Simulation summary

HfO2 (space group Pca21), Ti on Hf's site next to Zr on Hf's site, charge +1, spin 1/2, about C1 symmetry, nucleus: O with 3 Hf at 2.05 to 2.15 Å, 2.71 Å from the atom with the most spin by r²SCAN on HSE06 geometries (remark: a lower, rearranged state exists; the electron may be partly the host's own) => quadrupole coupling eQVzz/h of ¹⁷O 0.85 MHz, net spin on the atom (in its Voronoi cell) 0.051 electrons